First-principles data

Crystal, Symmetry, Method, Result
ScCuBeP2, P3m1, DFT (r2SCAN), formation energy -0.8 eV per atom
BaSi2O5, Pnma, G0W0 from r2SCAN (with r2SCAN's spin-orbit coupling added), computed least direct gap by G0W0 with spin-orbit coupling 8.15 eV; computed excess of the least direct gap over the band gap by G0W0 with spin-orbit coupling 0.16 eV